| compound | symmetry | functional | R(450 nm) [%] | R(550 nm) [%] | R(633 nm) [%] | R(650 nm) [%] |
|---|---|---|---|---|---|---|
| Sn2Au3Ag4 | C2/m, #12 | DFT (r2SCAN) | 69 | 76 | 79 | 79 |